Calculated properties

amorphous InZnO_x (In/Zn = 1/3), O atom (of those within 4 Å) whose 1s level changes most at an O vacancy (charge 0) by LAK on r²SCAN geometries (remark: such values missed their lab check; a learned potential made the glass; most sites may ionize in a larger cell; some sites aren't minima in HSE06; some sites include a lasting rearrangement of the glass) => size of the quadrupole coupling C_Q of ¹⁷O (mean over the 3 sites where it's bonded to 4 Zn) 2.22 MHz
dititanium nitride (space group P4_2/mnm, No. 136), F at a vacancy trap on the Ti sublattice, F with 5 Ti and 2 N neighbors by r2SCAN meta-GGA (remark: not checked against measurements) => binding energy of interstitial fluorine to the vacancy excluding ZPE (positive for attraction) 1.30 eV, ZPE-corrected binding energy of interstitial fluorine to the vacancy (positive for attraction) 1.31 eV
3C-carborundum (space group F-43m, No. 216), native Si interstitial, 3C polytype, charge +1, spin 1/2, about Cs symmetry, nucleus: Si with 4 C at 1.85 to 1.97 Å and 1 Si at 2.48 Å, 2.48 Å from the atom with the most spin, mean of 2 alike by HSE06 hybrid DFT (remark: this charge is never the stable one; the state is in doubt; the isotropic part lacks core polarization) => ²⁹Si isotropic hyperfine coupling constant -28.6 MHz, b(²⁹Si) (A∥ = a + 2b) 0.42 MHz
AlF3 in the amorphous phase, reaction Al* + 3 F* + Hhfac(g) → Al vacancy + AlF2(hfac)(g) + HF(g) at a top Al atom (originally bonded to 5 F), 1.39 nm² slab cell by HSE06-D3(BJ)//r²SCAN+rVV10 (remark: r2SCAN+rVV10 missed its lab check on which materials etch; one site of one small amorphous model) => overall ΔE per removed atom 3.00 eV